Calculated properties

DFT (LDA) run on orthorhombic Hf2ZrSiO8 (Pmm2, no. 25) finished: formation energy per atom = -3.45 eV/atom
PW91 run on rhombohedral LaBiGa2O6 (R3, no. 146) (remark: doubtful: it includes the strain energy of another functional's geometry) finished: formation energy per atom = -2.07 eV/atom
PBE+U run on orthorhombic CsNiRhF6 (Imma, no. 74) finished: formation energy per atom = -2.37 eV/atom
DFT-PBE run on Na2AgF4 (Cmmm) finished: formation energy per atom = -1.97 eV/atom